DFT results

| formula | system | method | O-C distance in the transition state (breaking bond) [Å] | magnitude of the transition state's imaginary frequency (rigid slab) [cm-1] | net Bader charge on the adsorbate in the transition state [e] | zero-point correction to the forward barrier [eV] |
|---|---|---|---|---|---|---|
| HCOOH(ads) → CHOH(ads) + O(ads) on Mo(321) at a Br precoverage of 6.3 nm⁻² | A = 1.11 nm² | rev-vdW-DF2 | 1.78 | 488 | -1.22 | -0.06 |